Computed values

With SCAN, we obtain for tetragonal La$_2$RhNiB$_2$N$_2$ (P-4m2, #115) a ΔE$_f$ of -1.2 eV atom⁻¹.
Calculations on rhombohedral Sc$_2$CrCo$_3$ (R-3m, #166) with r²SCAN yield a ΔE$_f$ of -0.1 eV atom⁻¹.
Calculations on cubic dichromium phosphide (Fm-3m, #225) with r²SCAN (remark: doubtful) yield a ΔE$_f$ of -0.1 eV atom⁻¹.
Calculations on Ru2AgNiAl4 (P4mm) with WC yield a ΔE$_f$ of -0.5 eV atom⁻¹.
Calculations on trigonal Ga$_2$B$_4$N$_5$Sb (P3m1, #156) with r2SCAN+rVV10 yield a ΔE$_f$ of 0.2 eV atom⁻¹.
Calculations on rhombohedral Pb$_3$Zn$_2$S$_5$ (R3m, #160) with TM (remark: doubtful: it includes the strain energy of another functional's geometry) yield a ΔE$_f$ of -0.6 eV atom⁻¹.
Calculations on tetragonal Pt$_5$CoAl$_4$ (P4/mmm, #123) with LDA (remark: doubtful: it includes the strain energy of another functional's geometry) yield a ΔE$_f$ of -0.7 eV atom⁻¹.
Calculations on rhombohedral NiCu$_5$ (R32, #155) with OFR2 yield a ΔE$_f$ of 0.0 eV atom⁻¹.
With MACE-MPA-0 (machine-learned potential), we obtain for tetragonal Fe$_2$CoNi$_9$ (P4/mmm, #123) a ΔE$_f$ of -0.1 eV atom⁻¹.
Calculations on orthorhombic Fe$_7$Ni (Cmmm, #65) with PBEsol yield a ΔE$_f$ of 0.0 eV atom⁻¹.
Calculations on trigonal tristrontium dibismuthide (P-3m1, #164) with MS1 (remark: doubtful: it includes the strain energy of another functional's geometry) yield a ΔE$_f$ of -0.9 eV atom⁻¹.
Calculations on monoclinic Ag$_2$CdSiS$_3$Te (Cm, #8) with HSE06 yield a ΔE$_f$ of -0.5 eV atom⁻¹.
Calculations on trigonal ordered Ga$_{0.625}$Al$_{0.375}$Se$_{0.875}$S$_{0.125}$ (P3m1, #156) with PBEsol+D3(BJ) (remark: doubtful: it includes the strain energy of another functional's geometry) yield a ΔE$_f$ of -0.6 eV atom⁻¹.
With rMS-RPBEl, we obtain for trigonal RbAgSiH$_6$ (P312, #149) a ΔE$_f$ of 0.2 eV atom⁻¹.
With PBEsol, we obtain for orthorhombic Ru$_5$Ga$_3$ (Cmmm, #65) a ΔE$_f$ of -0.1 eV atom⁻¹.
With PBEsol, we obtain for monoclinic Cs$_2$Rb$_2$AuBr$_2$Cl (P2/m, #10) a ΔE$_f$ of -1.5 eV atom⁻¹.
With PBEsol, we obtain for Lu2Fe2O3Se2 (I4/mmm) a ΔE$_f$ of -1.9 eV atom⁻¹.
Calculations on monoclinic Sr$_2$Ge$_3$S$_8$ (C2/m, #12) with LAK (remark: doubtful: it includes the strain energy of another functional's geometry) yield a ΔE$_f$ of -0.9 eV atom⁻¹.
With r²SCAN, we obtain for trigonal In$_3$Al$_3$Sb$_2$As$_4$ (P3m1, #156) a ΔE$_f$ of -0.4 eV atom⁻¹.
Calculations on rhombohedral WTaCo$_3$Ir (R3m, #160) with mBEEF (remark: doubtful: it includes the strain energy of another functional's geometry) yield a ΔE$_f$ of -0.1 eV atom⁻¹.
With LDA, we obtain for tetragonal Y$_2$Mn$_3$NiSi$_4$ (P-4m2, #115) (remark: doubtful: it includes the strain energy of another functional's geometry) a ΔE$_f$ of -0.7 eV atom⁻¹.
Calculations on tetragonal Rh$_2$Co$_3$ (I4/mmm, #139) with MACE-MPA-0 (machine-learned potential) yield a ΔE$_f$ of 0.1 eV atom⁻¹.
With vdW-DF-cx, we obtain for As5P3 (P1) (P1 order with 75% unlike pairs) (remark: doubtful: it includes the strain energy of another functional's geometry) a ΔE$_f$ of 0.1 eV atom⁻¹.
Calculations on MnNi2Sb (P4/mmm) with PBEsol (remark: doubtful: it relaxed to a cell whose proportions differ from the given one's by over 8%) yield a ΔE$_f$ of -0.1 eV atom⁻¹.